Relaxed structures from a DFT study of the reaction C8H17S* + H2O → OctSH + OH* at a full inhibitor layer of 1-octanethiol (bound by OctSH → C8H17S* + ½ H2; 6.1 per nm²) on bare W(110)

They can include metastable forms and reference structures, such as a clean host or a free molecule. Learned potentials proposed many of the starting structures, and made any amorphous part.

A slab (C64H137OS8W84), relaxed in r2SCAN+rVV10 with the first 42 atoms held:
294
Lattice="12.9382 0 0 -5.9863 11.47 0 0 0 35" pbc="T T F"
W 3.862 0.273 6
W 11.586 0.819 6
W 6.373 1.365 6
W 1.159 1.912 6
W 8.883 2.458 6
W 3.669 3.004 6
W -1.545 3.55 6
W 6.179 4.096 6
W 0.965 4.643 6
W 8.69 5.189 6
W 3.476 5.735 6
W -1.738 6.281 6
W 5.986 6.827 6
W 0.772 7.374 6
W 8.497 7.92 6
W 3.283 8.466 6
W -1.931 9.012 6
W 5.793 9.558 6
W 0.579 10.104 6
W -4.635 10.651 6
W 3.09 11.197 6
W 0 0 8.235
W 7.724 0.546 8.235
W 2.51 1.092 8.235
W 10.235 1.639 8.235
W 5.021 2.185 8.235
W -0.193 2.731 8.235
W 7.531 3.277 8.235
W 2.317 3.823 8.235
W 10.042 4.37 8.235
W 4.828 4.916 8.235
W -0.386 5.462 8.235
W 7.338 6.008 8.235
W 2.124 6.554 8.235
W -3.09 7.101 8.235
W 4.635 7.647 8.235
W -0.579 8.193 8.235
W 7.145 8.739 8.235
W 1.931 9.285 8.235
W -3.283 9.832 8.235
W 4.441 10.378 8.235
W -0.772 10.924 8.235
W -4.635 10.631 10.434
W 3.865 0.29 10.49
W 11.586 0.822 10.468
W 6.374 1.375 10.495
W 1.166 1.905 10.487
W 8.876 2.469 10.467
W 3.679 3.021 10.507
W -1.535 3.55 10.458
W 6.166 4.087 10.504
W 0.971 4.652 10.469
W 8.693 5.184 10.466
W 3.475 5.737 10.469
W -1.739 6.296 10.46
W 5.998 6.829 10.469
W 0.785 7.375 10.45
W 8.496 7.92 10.483
W 3.287 8.474 10.47
W -1.931 9.012 10.462
W 5.79 9.571 10.468
W 0.581 10.114 10.452
W 3.095 11.207 10.464
W 2.446 0.97 12.589
W -0.206 2.738 12.621
W 10.07 4.395 12.646
W -0.361 5.478 12.643
W 2.131 6.55 12.634
W -3.065 7.094 12.632
W 4.616 7.669 12.649
W 1.935 9.303 12.629
W 4.438 10.4 12.637
W -0.779 10.889 12.609
W 0.012 0.008 12.678
W 7.732 0.568 12.667
W 10.244 1.637 12.657
W 7.572 3.307 12.673
W 2.313 3.896 12.698
W 4.856 4.979 12.69
W 7.351 6.036 12.678
W -0.559 8.193 12.66
W 7.13 8.759 12.659
W -3.254 9.845 12.676
W 5.102 2.212 12.879
O 3.178 2.275 13.979
S 11.317 0.385 14.485
S 6.128 0.562 14.519
S 0.574 4.164 14.511
S 2.962 8.051 14.473
S -2.076 8.424 14.518
S 8.732 4.275 14.654
S 7.618 7.499 14.661
S 5.49 3.887 14.758
H 3.057 2.207 14.932
H 9.557 2.285 15.816
H -1.416 6.527 15.815
H 1.234 6.977 15.787
H 5.448 7.308 15.772
H 5.022 9.854 15.822
H -1.116 3.136 15.889
H 3.315 3.851 15.937
H 0.202 10.094 15.905
H 3.626 10.957 15.928
H 0.424 2.263 15.999
C 8.815 3.053 16.049
C -0.038 3.255 16.031
H 2.806 6.156 15.965
H -3.165 6.816 15.98
C 2.302 7.127 15.972
C -2.18 7.286 16.009
C 4.718 10.893 15.978
H 7.826 2.588 16.087
C 6.479 7.079 16.056
C -0.198 11.096 16.089
H 4.306 2.377 16.243
C 4.317 3.473 16.164
H 6.576 5.996 16.172
H -1.287 11.021 16.163
H 7.499 0.304 17.202
C 2.576 7.909 17.241
H 2.092 8.893 17.18
H 6.677 8.869 17.25
C 11.266 0.011 17.259
C 6.406 0.296 17.3
H 11.067 1.088 17.281
H 6.098 1.348 17.336
C 9.11 3.835 17.319
C 0.311 4.016 17.294
H 10.147 4.194 17.303
H 1.381 4.258 17.293
H 8.487 4.74 17.323
H -0.215 4.978 17.295
C 6.951 7.809 17.306
H 8.047 7.787 17.334
C -1.95 8.059 17.291
H 3.652 8.106 17.317
H -0.935 8.474 17.296
H -2.634 8.916 17.325
H 6.371 11.37 17.264
H 5.923 3.898 17.521
C 4.836 4.048 17.466
H 4.679 5.132 17.481
H 1.019 7.022 18.449
H 0.505 2.275 18.549
H 2.551 6.171 18.514
H -1.492 6.332 18.505
H -3.177 6.798 18.538
C -2.157 7.204 18.538
C 2.106 7.176 18.495
H 4.872 9.754 18.489
C 4.686 10.835 18.508
H 3.593 10.95 18.49
H 9.439 2.139 18.626
H 7.792 2.729 18.603
H -1.098 2.98 18.554
C 8.839 3.058 18.6
C -0.031 3.233 18.559
H 3.092 3.52 18.628
H 6.704 6.126 18.614
H 5.327 7.206 18.605
C 6.425 7.188 18.595
H 0.35 10.033 18.579
C 0.011 11.076 18.598
H 4.37 2.323 18.665
C 4.182 3.405 18.684
H -1.085 11.032 18.653
C 6.535 0.291 19.847
H 7.632 0.309 19.816
H 11.046 1.035 19.814
H 6.22 1.342 19.85
C 9.11 3.886 19.85
C 0.302 3.991 19.837
H 1.365 4.262 19.837
H 8.531 4.818 19.795
H -0.242 4.943 19.847
C 2.47 7.905 19.783
H 8.052 7.86 19.83
C -1.911 7.981 19.825
H 3.557 8.05 19.817
H -0.876 8.346 19.834
H -2.543 8.879 19.834
H 2.039 8.915 19.771
H 6.328 11.301 19.823
C 5.237 11.422 19.802
H 10.164 4.194 19.865
C 6.955 7.861 19.854
H 6.655 8.916 19.866
H 5.789 3.944 20.004
C 4.691 3.989 19.992
H 4.439 5.057 20.035
H 2.435 6.154 21.032
H 0.932 7.052 21.031
C 2.024 7.173 21.042
H 3.539 10.906 21.02
H 0.52 2.254 21.093
H -1.087 2.948 21.105
H 7.703 2.893 21.136
C -0.021 3.21 21.104
C 8.769 3.156 21.14
H 6.789 6.123 21.11
H -1.546 6.268 21.075
H -3.206 6.811 21.087
C -2.169 7.171 21.087
H 5.377 7.155 21.136
C 6.476 7.176 21.128
H 4.822 9.719 21.053
H 0.396 10.039 21.127
C 4.632 10.8 21.053
C 0.083 11.091 21.133
H 4.441 2.231 21.208
H 9.308 2.199 21.172
H 3.049 3.293 21.198
C 4.146 3.288 21.227
H -1.015 11.072 21.156
C 2.448 7.868 22.329
H 3.54 7.968 22.344
H 2.059 8.895 22.339
C 5.157 11.404 22.348
C 6.59 0.289 22.398
H 7.687 0.311 22.377
H 10.931 1.01 22.362
H 6.275 1.341 22.414
C 0.31 3.967 22.383
C 9.083 3.955 22.397
H 1.377 4.222 22.393
H 10.151 4.212 22.412
H -0.22 4.928 22.383
H 8.548 4.914 22.363
C 6.973 7.825 22.412
H 8.07 7.844 22.412
C -1.899 7.948 22.368
H -0.857 8.295 22.37
H -2.514 8.858 22.382
H 6.656 8.876 22.439
H 6.252 11.319 22.375
C 4.623 3.929 22.522
H 5.722 3.955 22.531
H 4.304 4.98 22.543
H 3.475 10.816 23.549
H 0.493 2.238 23.648
H -1.106 2.946 23.634
H 2.385 6.114 23.567
H 6.801 6.063 23.628
H -1.562 6.223 23.6
H -3.207 6.802 23.631
H 0.9 7.036 23.568
C -2.164 7.138 23.63
C 1.992 7.138 23.586
H 5.379 7.076 23.64
H 4.804 9.686 23.589
H 0.434 10.017 23.639
C 4.569 10.756 23.595
H 9.223 2.244 23.687
H 7.645 2.99 23.666
C -0.039 3.198 23.651
H 3.031 3.173 23.749
C 8.717 3.217 23.678
C 6.475 7.11 23.661
H -0.963 11.063 23.696
C 0.134 11.07 23.673
H 4.474 2.185 23.768
C 4.125 3.225 23.776
C 6.659 0.246 24.943
H 7.753 0.249 24.949
H 10.772 0.969 24.949
C 0.286 3.963 24.927
C 9.064 3.989 24.943
C 2.425 7.826 24.874
C -1.866 7.904 24.911
H 3.515 7.888 24.941
H 2.038 8.847 24.927
C 5.065 11.384 24.889
H 6.331 1.285 25.027
H 1.354 4.192 24.99
H 10.134 4.207 24.99
H -0.25 4.915 24.963
H 8.535 4.945 24.979
C 6.945 7.756 24.957
H 8.036 7.772 25.015
H -0.813 8.197 24.958
H -2.461 8.82 24.967
H 6.597 8.79 25.028
H 6.155 11.333 24.957
C 4.579 3.915 25.055
H 5.671 3.962 25.107
H 4.208 4.943 25.096
H 0.014 3.393 25.817
H 8.797 3.428 25.841
H 6.573 7.218 25.832
H -2.086 7.307 25.798
H 2.067 7.288 25.755
H 4.652 10.879 25.765
H 0.335 11.186 25.836
H 4.224 3.394 25.946

A slab (C64H137OS8W84), relaxed in r2SCAN+rVV10 with the first 42 atoms held:
294
Lattice="12.9382 0 0 -5.9863 11.47 0 0 0 35" pbc="T T F"
W 3.862 0.273 6
W 11.586 0.819 6
W 6.373 1.366 6
W 1.159 1.912 6
W 8.883 2.458 6
W 3.669 3.004 6
W -1.545 3.55 6
W 6.18 4.096 6
W 0.966 4.643 6
W 8.69 5.189 6
W 3.476 5.735 6
W -1.738 6.281 6
W 5.986 6.827 6
W 0.772 7.374 6
W 8.497 7.92 6
W 3.283 8.466 6
W -1.931 9.012 6
W 5.793 9.558 6
W 0.579 10.104 6
W -4.635 10.651 6
W 3.09 11.197 6
W 0 0 8.235
W 7.724 0.546 8.235
W 2.51 1.092 8.235
W 10.235 1.639 8.235
W 5.021 2.185 8.235
W -0.193 2.731 8.235
W 7.531 3.277 8.235
W 2.317 3.823 8.235
W 10.042 4.37 8.235
W 4.828 4.916 8.235
W -0.386 5.462 8.235
W 7.338 6.008 8.235
W 2.124 6.554 8.235
W -3.09 7.1 8.235
W 4.635 7.647 8.235
W -0.579 8.193 8.235
W 7.145 8.739 8.235
W 1.931 9.285 8.235
W -3.283 9.832 8.235
W 4.442 10.378 8.235
W -0.772 10.924 8.235
W 0.784 7.375 10.449
W 3.868 0.288 10.479
W 11.587 0.815 10.479
W 6.369 1.365 10.487
W 1.17 1.893 10.49
W 8.877 2.466 10.466
W 3.678 3.012 10.47
W -1.534 3.552 10.456
W 6.167 4.092 10.494
W 0.968 4.645 10.463
W 8.691 5.181 10.468
W 3.475 5.739 10.465
W -1.742 6.292 10.457
W 5.995 6.826 10.474
W 8.483 7.913 10.476
W 3.29 8.471 10.471
W -1.931 9.015 10.461
W 5.797 9.576 10.475
W 0.581 10.113 10.452
W -4.628 10.652 10.474
W 3.096 11.203 10.462
W 10.256 1.645 12.648
W -0.225 2.758 12.597
W 7.555 3.285 12.645
W 2.296 3.838 12.648
W 2.115 6.553 12.628
W -3.069 7.08 12.624
W 4.613 7.663 12.647
W -0.556 8.199 12.648
W 1.929 9.296 12.639
W -3.239 9.798 12.613
W 4.453 10.388 12.632
W -0.783 10.906 12.626
W 7.735 0.553 12.655
W 2.519 1.112 12.681
W 10.045 4.391 12.662
W 4.813 4.931 12.671
W -0.376 5.485 12.65
W 7.337 6.034 12.712
W 7.133 8.755 12.67
W 5.015 2.18 12.779
W -5.953 11.464 12.765
O 1.415 0.619 14.394
S 11.181 0.325 14.513
S 6.157 0.609 14.519
S 0.625 4.175 14.474
S 2.943 8.03 14.472
S -2.109 8.417 14.498
S 8.623 4.301 14.622
S 5.236 3.736 14.73
S 7.521 7.497 14.704
H -4.313 11.275 14.847
H 2.995 3.54 15.7
H 5.296 7.318 15.711
H 9.357 2.307 15.811
H -1.098 3.124 15.795
H 1.17 7.019 15.764
H 0.245 10.064 15.836
H -1.431 6.573 15.852
H -3.2 6.779 15.92
H 4.817 9.838 15.881
H 4 2.117 15.996
H 0.467 2.283 15.953
C 8.633 3.095 16.037
C 3.99 3.211 16.006
C -0.027 3.259 15.973
H 2.716 6.158 15.988
C 6.304 7.034 16.019
C 2.238 7.142 15.97
C -2.241 7.295 15.998
C 4.547 10.889 16.014
C -0.189 11.049 16.033
H 3.458 10.983 15.965
H 7.63 2.664 16.061
H 6.351 5.942 16.069
H -1.278 10.949 16.068
H 2.067 8.942 17.134
H 7.445 0.292 17.217
C 0.262 4.043 17.239
H -0.258 5.008 17.2
C 2.507 7.94 17.23
C 11.123 0.014 17.278
C 6.351 0.243 17.278
H 10.95 1.096 17.287
H 6.003 1.282 17.318
C 8.94 3.868 17.307
H 9.98 4.22 17.288
H 1.332 4.278 17.285
H 8.32 4.775 17.323
C 6.738 7.662 17.335
C -2.121 8.082 17.283
H 3.587 8.094 17.333
H -1.141 8.57 17.329
H 6.476 8.728 17.349
H -2.867 8.888 17.287
H 6.226 11.351 17.269
H 5.516 3.699 17.432
C 4.421 3.76 17.355
H 4.185 4.831 17.412
H 7.833 7.625 17.401
H 0.877 7.184 18.429
H 4.109 1.974 18.513
H 0.339 2.303 18.509
H 2.72 3.038 18.486
C 3.814 3.031 18.548
H -1.225 3.089 18.476
C -0.146 3.288 18.501
H 6.46 5.9 18.532
H 2.338 6.221 18.517
H -1.593 6.386 18.508
H -3.307 6.737 18.482
H 5.065 6.955 18.518
C -2.318 7.211 18.52
C 1.972 7.256 18.485
H 4.691 9.777 18.52
H 0.313 9.961 18.535
C 4.547 10.864 18.541
H 3.46 11.02 18.547
H 9.281 2.16 18.592
H 7.628 2.737 18.574
C 8.672 3.074 18.578
C 6.162 6.957 18.558
H -1.153 10.917 18.581
C -0.058 10.993 18.555
H 2.041 9.01 19.744
C 6.415 0.213 19.822
H 7.512 0.269 19.814
H 11.026 1.051 19.823
H 6.064 1.253 19.825
C 8.934 3.885 19.84
C 0.204 4.036 19.781
H 1.282 4.241 19.799
H 8.339 4.808 19.802
H -0.283 5.02 19.775
C -2.171 7.996 19.817
C 2.381 7.967 19.77
H 3.477 8.016 19.815
H -2.875 8.839 19.812
H 6.231 11.238 19.83
C 5.149 11.43 19.82
C 4.262 3.646 19.866
H 5.361 3.696 19.883
H 9.983 4.211 19.857
H 3.922 4.69 19.91
C 6.626 7.58 19.867
H 7.723 7.617 19.878
H -1.17 8.443 19.855
H 6.292 8.626 19.914
H 0.279 2.292 21.043
H -1.271 3.104 21.042
C -0.188 3.286 21.048
H 2.167 6.232 21.022
H -3.403 6.726 21.047
H 0.761 7.275 21.012
C 1.86 7.287 21.029
H 4.152 1.875 21.086
H 9.174 2.187 21.14
H 2.684 2.831 21.086
H 7.549 2.836 21.104
C 3.779 2.907 21.105
C 8.607 3.128 21.118
H 6.494 5.797 21.064
H -1.708 6.303 21.06
H 5.039 6.767 21.075
C 6.135 6.835 21.1
C -2.395 7.159 21.068
H 4.62 9.764 21.078
H 0.311 9.948 21.088
H -1.135 10.932 21.097
C 4.518 10.856 21.082
C -0.038 10.989 21.094
H 3.437 11.051 21.066
C 0.191 4.019 22.328
H 1.274 4.192 22.343
H -0.265 5.017 22.326
C 2.344 7.938 22.318
H 3.442 7.928 22.338
H 2.06 8.998 22.328
C 6.423 0.197 22.371
H 7.52 0.255 22.369
H 10.993 1.037 22.373
H 6.074 1.238 22.384
C 4.22 3.587 22.393
H 5.316 3.68 22.397
C 8.894 3.918 22.387
H 9.952 4.212 22.405
H 3.839 4.618 22.407
H 8.328 4.859 22.367
C 6.571 7.477 22.409
H 7.667 7.552 22.43
C -2.203 7.944 22.358
H -1.191 8.368 22.377
H 6.201 8.51 22.449
H -2.887 8.804 22.369
H 6.19 11.217 22.391
C 5.11 11.415 22.368
H 2.1 6.194 23.547
H 0.716 7.26 23.546
H 0.235 2.279 23.591
H 7.489 2.888 23.641
H -1.304 3.106 23.57
C -0.221 3.277 23.593
H 6.472 5.692 23.6
H -1.759 6.234 23.578
H 4.999 6.63 23.603
H -3.44 6.701 23.601
C 6.092 6.72 23.64
C -2.422 7.106 23.611
C 1.813 7.252 23.57
H 4.577 9.75 23.618
H 0.31 9.918 23.608
C 4.463 10.839 23.622
H -1.127 10.91 23.638
C -0.031 10.959 23.636
H 3.383 11.022 23.582
H 4.167 1.847 23.653
H 9.092 2.193 23.651
H 2.682 2.77 23.65
C 3.773 2.87 23.659
C 8.554 3.149 23.657
C 6.445 0.154 24.915
H 7.538 0.194 24.944
C 4.217 3.588 24.926
C 8.876 3.914 24.933
C 0.153 4.014 24.872
H 1.234 4.163 24.939
H -0.313 5.002 24.908
C 6.512 7.376 24.947
H 3.396 7.841 24.933
C -2.187 7.881 24.9
C 2.306 7.887 24.863
H 2.021 8.941 24.92
C 5.035 11.413 24.91
H 10.871 1.025 24.959
H 6.08 1.182 24.989
H 5.306 3.677 24.965
H 9.94 4.164 24.985
H 3.809 4.603 24.964
H 8.318 4.853 24.981
H 7.601 7.45 25.016
H -1.159 8.248 24.956
H 6.11 8.39 25.023
H -2.848 8.75 24.96
H 6.11 11.229 24.978
H 1.895 7.382 25.739
H 3.892 3.063 25.826
H 8.626 3.332 25.823
H -0.163 3.462 25.76
H 6.161 6.812 25.813
H -2.37 7.261 25.78
H 4.564 10.971 25.791
H 0.12 11.086 25.803
